{"formula": "Sc3TlC", "sg": "Pm-3m", "xc": "r2SCAN meta-GGA", "elastic stiffness constant C11 [GPa]": 232, "elastic stiffness constant C12 [GPa]": 41.9, "elastic stiffness constant C44 [GPa]": 87.0}